{"compound": "clean nickel (111) surface", "system": "ordered monolayer of the carboxylic acid C13H10O2 (R-COOH → RCOO* + ½ H2, R = biphenyl-4-yl), 3.21 × 10¹⁴ molecules/cm², 1 per cell", "method": "optB88-vdW on rev-vdW-DF2 geometries", "remark": "not checked against measurements; uncertain by about 0.2 μB", "adsorption-induced change in the spin magnetic moment of the ferromagnetic slab [μB per molecule]": 0.1}